DFT results

Compound, Symmetry, Theory, Unit-cell edge length a [Å], Length of lattice vector c [Å], Crystallographic density D_x [g/cm³], avg. NN distance r_NN [Å], Shortest Al nearest-neighbour distance [Å], Largest Al–ligand distance in the first coordination shell [Å]
CaAl2Te4, "P4/nbm, no. 125", r2SCAN meta-GGA, 8.160, 6.733, 4.478, 2.741, 2.621, 2.649